* the reaction SiCl2CH3* → SiClCH3* + Cl* on Mo(110): r2SCAN+rVV10//rev-vdW-DF2 (remark: not checked against measurements) reaction energy (each species adsorbed separately) -0.59 eV
* H loss from cyclo[CH₂CH₂CH₂CH₂CH₂CH₂CH₂CH]* to the surface, giving cyclo[CH₂CH₂CH₂CH₂CH₂CH₂CHCH]* + H*, on Ru(0001): rev-vdW-DF2 (remark: not checked against measurements) reaction energy (each species adsorbed separately) -0.73 eV